First-principles data

When Sr₂Ni₉Ga in Cmmm, no. 65 is calculated with DFT (r2SCAN), the ωp is 3.28 eV, the Fermi velocity vF (rms) is 2.84 ×10⁵ m/s, the ρ·λ is 15.1 ×10⁻¹⁶ Ω m², the plasma frequency along the direction where it is lowest is 3.11 eV, the Drude plasma energy (maximum over directions) is 3.48 eV and the resistivity × MFP along the best axis is 13.1 ×10⁻¹⁶ Ω m².

When La₃MgCo₈ in R3m, no. 160 is calculated with DFT (r2SCAN), the ωp is 1.68 eV, the Fermi velocity vF (rms) is 1.68 ×10⁵ m/s, the ρ·λ is 33.9 ×10⁻¹⁶ Ω m², the plasma frequency along the direction where it is lowest is 1.21 eV, the Drude plasma energy (maximum over directions) is 1.87 eV and the resistivity × MFP along the best axis is 28.4 ×10⁻¹⁶ Ω m².

When SrCaAu in Pnma, no. 62 is calculated with DFT (r2SCAN), the ωp is 2.88 eV, the Fermi velocity vF (rms) is 3.71 ×10⁵ m/s, the ρ·λ is 23.7 ×10⁻¹⁶ Ω m², the plasma frequency along the direction where it is lowest is 2.57 eV, the Drude plasma energy (maximum over directions) is 3.31 eV and the resistivity × MFP along the best axis is 19.0 ×10⁻¹⁶ Ω m².

We ran DFT (r2SCAN) on La₆Rh₂C in P2₁/c, no. 14 and found that its ωp is 1.68 eV, its Fermi velocity vF (rms) is 1.68 ×10⁵ m/s, its ρ·λ is 31.4 ×10⁻¹⁶ Ω m², its plasma frequency along the direction where it is lowest is 1.59 eV, its Drude plasma energy (maximum over directions) is 1.78 eV and its resistivity × MFP along the best axis is 28.9 ×10⁻¹⁶ Ω m².

When ScRhSi in Pnma, no. 62 is calculated with DFT (r2SCAN), the ωp is 2.68 eV, the Fermi velocity vF (rms) is 3.58 ×10⁵ m/s, the ρ·λ is 25.4 ×10⁻¹⁶ Ω m², the plasma frequency along the direction where it is lowest is 2.18 eV, the Drude plasma energy (maximum over directions) is 3.16 eV and the resistivity × MFP along the best axis is 18.6 ×10⁻¹⁶ Ω m².

We ran DFT (r2SCAN) on AcPa₉O₂₀ in P1̄, no. 2 and found that its ωp is 0.23 eV, its Fermi velocity vF (rms) is 0.50 ×10⁵ m/s, its ρ·λ is 524 ×10⁻¹⁶ Ω m², its plasma frequency along the direction where it is lowest is 0.17 eV, its Drude plasma energy (maximum over directions) is 0.27 eV and its resistivity × MFP along the best axis is 391 ×10⁻¹⁶ Ω m².

We ran DFT (r2SCAN) on Mg₂ZrPd₈ in C2/m, no. 12 and found that its ωp is 3.35 eV, its Fermi velocity vF (rms) is 3.41 ×10⁵ m/s, its ρ·λ is 18.7 ×10⁻¹⁶ Ω m², its plasma frequency along the direction where it is lowest is 2.80 eV, its Drude plasma energy (maximum over directions) is 3.75 eV and its resistivity × MFP along the best axis is 16.9 ×10⁻¹⁶ Ω m².

We ran DFT (r2SCAN) on Gd₃CCl₃ in I4₁32, no. 214 and found that its ωp is 1.51 eV, its Fermi velocity vF (rms) is 2.80 ×10⁵ m/s, its ρ·λ is 68.5 ×10⁻¹⁶ Ω m² and its spin polarization P of the electric current is 50 %.